Computed values

Al8Au (001) surface [I4/mmm, tetragonal], thickness t = 4.0 Å by HSE06 -> E_vac − EF 4.4 eV
USiS [P4/nmm], (100) surface, 5.6 Å film by LDA -> E_vac − EF 3.9 eV
NiCo2Hf3Si3 (11-20) surface [P3m1, trigonal], thickness t = 3.9 Å by HSE06 -> E_vac − EF 3.4 eV
In5Ag4 (100) surface [C2/m, monoclinic], thickness t = 10.0 Å by HISS (remark: doubtful) -> E_vac − EF 4.2 eV